First-principles data

With rev-vdW-DF2, we obtain for the reaction RuO* → Ru* + O* on Ru(0001) a Ru-O distance in the transition state (breaking bond) of 2.35 Å, a magnitude of the transition state's imaginary frequency (rigid slab) of 211 cm-1, a net Bader charge on the adsorbate in the transition state of -0.72 e and a zero-point correction to the forward barrier of -0.02 eV.